DFT results

AlIn2Se4 in I-4 by GGA-PBEsol -> D(E) averaged from about 0.4 eV below to about 0.4 eV above E_F 0.271 states/eV per atom, ΔE relative to the I-42m configuration 14.88 meV per atom
Cd7Ir3 in Im-3m, ε_biax = -0.5% in the (111) plane by GGA-PBEsol -> D(E) averaged from about 0.4 eV below to about 0.4 eV above E_F 0.501 states/eV per atom, total energy per atom referenced to zero strain 0.222 meV per atom, mean biaxial stress (tension positive) -0.379 GPa
MgSc5Cu3Ni3 in Imm2 by HSE12s -> D(E) averaged from about 0.4 eV below to about 0.4 eV above E_F 0.528 states/eV per atom
C4N5S3 in P-1 by BEEF-vdW -> D(E) averaged from about 0.4 eV below to about 0.4 eV above E_F 0.189 states/eV per atom
C9Si2Sn in P-4m2, uniaxially strained by +1.2% along [110] by GGA-PBEsol -> D(E) averaged from about 0.4 eV below to about 0.4 eV above E_F 0.082 states/eV per atom, total energy per atom referenced to zero strain 1.256 meV per atom, uniaxial stress σ (positive in tension) 4.231 GPa
Cu2Pt9Ti in I4/mmm, I4/mmm chemical order, 67% hetero-pairs by r2SCAN meta-GGA -> D(E) averaged from about 0.4 eV below to about 0.4 eV above E_F 0.868 states/eV per atom, ΔE relative to the P4/mmm configuration 13.04 meV per atom
MnSe4Ta2 in C2/m, uud spin arrangement by LDA (VWN) -> D(E) averaged from about 0.4 eV below to about 0.4 eV above E_F 0.470 states/eV per atom, near-E_F spin polarization -2.28 %, maximum spin magnetic moment on a single atom 3.816 Bohr magnetons, energy difference ΔE with respect to the FM-initialised solution -48.65 meV per Mn atom
AlCu3Ti in R-3m, R-3m chemical order, 37% hetero-pairs by GGA-PBEsol -> D(E) averaged from about 0.4 eV below to about 0.4 eV above E_F 0.574 states/eV per atom
silver gallium telluride in R3m by mBEEF -> D(E) averaged from about 0.4 eV below to about 0.4 eV above E_F 0.236 states/eV per atom
BaC6Ta4 in P4/mmm by r2SCAN meta-GGA -> D(E) averaged from about 0.4 eV below to about 0.4 eV above E_F 0.489 states/eV per atom
Ir7Nb5 in Pmm2, ε_biax = +2.4% in the (001) plane by r2SCAN meta-GGA -> D(E) averaged from about 0.4 eV below to about 0.4 eV above E_F 0.823 states/eV per atom, total energy per atom referenced to zero strain 24.55 meV per atom, mean biaxial stress (tension positive) 9.629 GPa
Ge4IrNi7 in P-3m1 by r²SCAN+rVV10 -> D(E) averaged from about 0.4 eV below to about 0.4 eV above E_F 0.524 states/eV per atom
CaZn7O12 in Im-3, +1% biaxial strain in the (001) plane by GGA-PBEsol -> D(E) averaged from about 0.4 eV below to about 0.4 eV above E_F 0.857 states/eV per atom, total energy per atom referenced to zero strain 1.042 meV per atom, mean biaxial stress (tension positive) 1.678 GPa
In4CSeS in Imma by r2SCAN meta-GGA -> D(E) averaged from about 0.4 eV below to about 0.4 eV above E_F 0.279 states/eV per atom
HfTiNi in Pnma by r2SCAN meta-GGA (remark: doubtful: the average over energy may be far from the value at the Fermi level itself, and can even change the other way) -> D(E) averaged from about 0.4 eV below to about 0.4 eV above E_F 0.822 states/eV per atom
Hf3S4Se4Ti in P-3m1 by rev-vdW-DF2 -> D(E) averaged from about 0.4 eV below to about 0.4 eV above E_F 0.194 states/eV per atom
FeGe4O4 in Ibam by rev-vdW-DF2 -> D(E) averaged from about 0.4 eV below to about 0.4 eV above E_F 0.268 states/eV per atom
Se2Te2V3 in C2/m, FM ordering by GGA-PBEsol -> D(E) averaged from about 0.4 eV below to about 0.4 eV above E_F 0.640 states/eV per atom, near-E_F spin polarization 7.46 %, maximum spin magnetic moment on a single atom 1.430 Bohr magnetons
Co6HfSi6TaTi in Fmm2 by r2SCAN meta-GGA -> D(E) averaged from about 0.4 eV below to about 0.4 eV above E_F 0.483 states/eV per atom
Ge6Ir4Mn in I-42m, in the MnCo4Ge6 lattice by r2SCAN meta-GGA -> D(E) averaged from about 0.4 eV below to about 0.4 eV above E_F 0.185 states/eV per atom, near-E_F spin polarization -20.50 %, Voigt–Reuss–Hill shear modulus 94.57 GPa, Hill-averaged Young's modulus 261.3 GPa, C11 523.8 GPa, C12 306.5 GPa
CuNiSe4Sn in Imma by DFT-LDA -> D(E) averaged from about 0.4 eV below to about 0.4 eV above E_F 0.425 states/eV per atom
AgAl6RhW4 in P-3m1 by rSCAN -> D(E) averaged from about 0.4 eV below to about 0.4 eV above E_F 0.340 states/eV per atom
F6NiRh in R-3 by DFT-LDA -> D(E) averaged from about 0.4 eV below to about 0.4 eV above E_F 0.757 states/eV per atom, near-E_F spin polarization -37.06 %, maximum spin magnetic moment on a single atom 1.706 Bohr magnetons
CrSe6W in P4/nmm by vdW-DF-C09 -> D(E) averaged from about 0.4 eV below to about 0.4 eV above E_F 0.762 states/eV per atom, near-E_F spin polarization 39.51 %, maximum spin magnetic moment on a single atom 1.198 Bohr magnetons
Mn2Pd3Pt3 in P1, in the Mn2Pt3Ni3 lattice by r2SCAN meta-GGA -> D(E) averaged from about 0.4 eV below to about 0.4 eV above E_F 0.667 states/eV per atom, maximum spin magnetic moment on a single atom 3.630 Bohr magnetons
O6Ru2V in P42/mnm by DFT-LDA -> D(E) averaged from about 0.4 eV below to about 0.4 eV above E_F 0.610 states/eV per atom
Ag3Ba3Cd2Ge6In in F222, sheared by +3.38% between the [010] and [100] axes by GGA-PBEsol -> D(E) averaged from about 0.4 eV below to about 0.4 eV above E_F 0.270 states/eV per atom, total energy per atom referenced to zero strain 3.579 meV per atom, τ 1.457 GPa
beta-NbPt3, ε_biax = -1.2% in the (010) plane by GGA-PBEsol -> D(E) averaged from about 0.4 eV below to about 0.4 eV above E_F 0.510 states/eV per atom, total energy per atom referenced to zero strain 7.290 meV per atom, mean biaxial stress (tension positive) -6.309 GPa
Se7Y5 in C2/m, in the Y5S7 lattice by GGA-PBEsol -> D(E) averaged from about 0.4 eV below to about 0.4 eV above E_F 0.207 states/eV per atom
Ag2Ca3P4Zn2 in P-3m1 by v2-sregTM -> D(E) averaged from about 0.4 eV below to about 0.4 eV above E_F 0.085 states/eV per atom
FeInIr2 in P4/mmm, P4/mmm chemical order, 33% hetero-pairs by r2SCAN meta-GGA -> D(E) averaged from about 0.4 eV below to about 0.4 eV above E_F 0.586 states/eV per atom, near-E_F spin polarization 4.35 %, maximum spin magnetic moment on a single atom 3.214 Bohr magnetons
S4Se4Sn3Ti in P2/m by DFT-LDA -> D(E) averaged from about 0.4 eV below to about 0.4 eV above E_F 0.206 states/eV per atom